Calculated properties

formula & space group & case & method & remark & energy relative to the Cmmm order with 67% unlike pairs [meV/atom] \\
\hline
HfTa2C & Cmmm & Cmmm order with 44% unlike pairs & BEEF-vdW & doubtful: it includes the strain energy of another functional's geometry & 135.9 \\